Computed values

With r²SCAN, we obtain for the (100) surface of La3CoCu in P-1 (no spin) a surface energy of 0.75 J/m².
Calculations on a (311) slab of double perovskite Sr<sub>2</sub>AlNbO<sub>6</sub> with r²SCAN yield a surface energy of 1.39 J/m².